DFT results

Calculations on a free-standing (100) film of 6 cation layers cut from monoclinic (P21/c) ZrO2 (with 1 H2O taken up on each face per 28 Å² cell) with HSE06 on r²SCAN+rVV10 geometries (remark: not checked against measurements; sensitive to the arrangement of H; the k-mesh can miss a band edge) yield an electron affinity E_vac − E_C (bulk E_C, avg. of both faces) of 2.46 eV.

With r²SCAN+rVV10, we obtain for an unsupported 8-cation-layer (101) slab cleaved from ferroelectric o-HfO2 (Pca21) (polar axis c, in-plane lattice relaxed, with areas as cut, with 1 × (OH⁻ added on the positive face and H⁺ added on the negative face) per 36 Å² cell) (remark: not checked against measurements; sensitive to the arrangement of H; the k-mesh can miss a band edge) an electron affinity from the bulk CBM at the positive polar surface of 1.38 eV and a bulk-based EA of the negatively polarized surface of 1.37 eV.

Calculations on a free-standing (011) film of 8 cation layers cut from monoclinic (P21/c) Hf0.5Zr0.5O2 (Hf and Zr in alternate planes, at +3% biaxial strain, bare) with r²SCAN+rVV10 (remark: not checked against measurements; the k-mesh can miss a band edge) yield an electron affinity E_ea of the termination with the higher vacuum energy, using the bulk conduction band edge of 2.04 eV and an electron affinity from the bulk CBM at the surface with the lower vacuum level of 1.96 eV.